{"compound": "Ta3W2Mo2P7", "space_group": "P3m1", "system": "manganese incorporated on the tungsten sublattice (site 1 of 2), 1/6 substitution", "method": "r2SCAN", "ΔE_sub [eV]": 0.77}